Computed values

LiLuS2 (I41/amd) was studied in r2SCAN meta-GGA, where its harmonic average of the effective mass of holes over crystal directions equals 0.564 mₑ.